We ran LDA+U+SOC on hexagonal LaGdNi4Ga2 (P-6m2) and found that its magnetic moment is 0.9 Bohr magnetons per atom.
We ran r2SCAN0 on C5H13N3O3 (P-1) (-1% biaxial strain in the (001) plane) and found that its calculated minimum direct energy gap is 6.835 eV.
We ran PET-OMat-S (machine-learned potential) on V2CoGa (Immm) and found that its E_form is -0.2 eV/atom.
We ran MS1 on hexagonal Hf4RuAlC2 (P-6m2) and found that its density of states within about 0.2 eV of the Fermi energy is 0.517 states/eV per atom.
We ran DFT-PBEsol on Hg3Mg5S7Se (P3m1) and found that its hole conductivity effective mass (directional harmonic mean) is 0.349 m_e.
When rhombohedral KInF3 (R-3) is calculated with DFT-HSE06, the calculated bandgap energy is 4.0 eV.
When rhombohedral Ga2Al5Sb7 (R3m) (+2% biaxial strain in the (0001) plane) is calculated with vdW-DF2 (remark: doubtful: the gap is so narrow that the bands may be crossed or inverted), the calculated minimum direct energy gap is 0.145 eV.
We ran PET-OMat-S (machine-learned potential) on monoclinic NbV3O8 (P2/m) and found that its average volume per atom is 11 Å^3/atom.
We ran PET-OMat-S (machine-learned potential) on LaFeCN (P4/nmm) (at 10 GPa) and found that its average volume per atom is 12 Å^3/atom.
When cubic Sc2Ni6B (Fm-3m) is calculated with DFT-PBEsol, the density of states within about 0.2 eV of the Fermi energy is 0.699 states/eV per atom, the elastic modulus C11 is 238.6 GPa, the elastic modulus C12 is 150.8 GPa and the elastic modulus C44 is -17.24 GPa.
When trigonal Cs2La2TeSe3 (P3m1) is calculated with DFT-r2SCAN, the elastic Debye temperature θ_D is 185.1 K.
When Cs2MnF6 (P-3m1) (+1% biaxial strain in the (0001) plane) is calculated with DFT-PBEsol (remark: doubtful), the hole conductivity effective mass (directional harmonic mean) is 9.133 m_e.
When monoclinic NiPt (P2/m) (+1% uniaxial strain along [001]) is calculated with MEAM (force field), the energy relative to the unstrained structure is 0.820 meV per atom and the uniaxial stress (tension positive) is 2.010 GPa.
When rhombohedral PbLaBiZrO6 (R3) is calculated with SevenNet-0 (machine-learned potential), the elastic modulus C44 is 19.14 GPa, the Voigt-Reuss-Hill Poisson ratio ν_VRH is 0.336, the longitudinal wave velocity of the polycrystalline aggregate is 3.562 km s⁻¹, the S-wave velocity of the polycrystalline material is 1.772 km s⁻¹ and the elastic Debye temperature θ_D is 232.4 K.
We ran N12 on hexagonal W2AlC (P63/mmc) and found that its E_form is -0.1 eV/atom.
When tetragonal NbCo3Al2 (P4/mmm) is calculated with PBEsol+DMFT, the largest paramagnetic-state d-shell local moment at long times is 0.138 Bohr magnetons, the largest unscreened (instantaneous) d-shell local moment is 1.725 Bohr magnetons and the QP mass enhancement is 1.337.